DFT results

formula & symmetry & system & method & remark & result \\
\hline
MoO3 & P6/mmm & - & r²SCAN & - & shear modulus (Hill average) 111.7 GPa; Young's modulus (Hill average) 276.7 GPa; elastic constant C11 369.3 GPa; elastic constant C12 85.66 GPa; elastic constant C13 36.79 GPa; elastic constant C33 544.2 GPa \\
monoclinic VGaTe4 & #10 & - & PBE+D3(BJ) & - & lattice constant a 6.340 Å; lattice constant b 3.351 Å; lattice constant c 7.270 Å \\
trigonal ZnMgAsCl & #156 & two-dimensional crystal, 3 layers & PBE+D3(BJ) & - & cleavage energy 0.39 J/m² \\
beta-Ag2Se (1 0 0) & - & 9.0 Å film & rSCAN & doubtful: it includes the strain energy of another functional's geometry & surface energy 0.21 J/m² \\
Mg2Co & P6222 & - & r²SCAN & - & net moment 0.36 μB per atom \\
rhombohedral NiCoSi4 (11-20) & #166 & 7.6 Å film & PET-OMat-S (machine-learned potential) & - & surface energy 1.46 J/m² \\
ε-FeSi (0 0 1) & #198 & 11.1 Å film & GGA-PBEsol & doubtful & mean distance to the nearest neighbour 2.269 Å; distance between the film's outermost nuclei 9.535 Å; shortest distance between two atoms 2.250 Å \\
CoCu & P-3m1 & - & GGA-PBEsol & - & lattice constant a 2.478 Å; lattice constant c 8.174 Å; density 9.358 g/cm³; mean distance to the nearest neighbour 2.430 Å; shortest distance between two atoms 2.382 Å \\